Calculated properties

Within MACE-MPA-0 (machine-learned potential), Sr2ZrRuO6 [I4/m] (-0.8% biaxial strain parallel to (100)) is found to have a volume of 13 Å³ per atom. Within PBEsol, Cd2Sn2S3Se [Cm] is found to have a volume of 22 Å³ per atom.